First-principles data

Crystal  Symmetry  Case  Method  Result
PtPd2NiSi4  Pm  -0.8% biaxial strain in the (001) plane  PET-OMat-S (machine-learned potential)  volume 14.3 Å³/atom
Cr4ZrMo3N8  Cm  -3.6% uniaxial strain along [010], other dimensions held  DFT-PBEsol  density of states within about 0.4 eV of the Fermi level 0.530 states/eV per atom; energy relative to the unstrained cell 22.12 meV/atom; uniaxial stress, positive in tension -22.06 GPa